First-principles data

a-InGaZnO4, O atom (bonded to 2 In, 1 Ga and 1 Zn; 2.80 Å from the defect) at an O vacancy holding one H (charge +1; as H on metal; the missing O was bonded to 3 In and 1 Zn; nearest metals Zn at 1.8 Å, In at 2.1 Å, In at 2.4 Å, In at 2.5 Å and Ga at 3.6 Å) by DFT-r2SCAN (remark: such values missed their lab check; a learned potential made the glass) -> ¹⁷O quadrupolar coupling constant C_Q 2.50 MHz, quadrupolar asymmetry parameter ηQ 0.69